Calculated properties

According to DFT (r2SCAN), a Ga atom (with a share of the trapped electrons; neighbours O at 1.85, 1.90 and 1.93 Å; nearest metal Ga at 2.47 Å; 3.62 Å from the defect) at interstitial H (charge -1; as a hydroxyl; nearest metals Ga at 2.4 Å, Ga at 2.4 Å, Ga at 2.6 Å, Ga at 2.6 Å and Ga at 2.6 Å) in Ga₂O₃ with an amorphous structure (remark: not checked against measurements; a learned potential made the glass; metals trap two of the electrons; includes a lasting rearrangement of the glass; without the cell's charged background, about 0.2 eV higher per unit of positive charge; with the core hole its sign may differ) has an initial-state contribution to the Ga 1s binding energy shift from the average over Ga atoms in the defect-free film of -0.37 eV and an initial-state Ga 1s core-level binding energy shift relative to the same atom in the defect-free structure of 0.14 eV.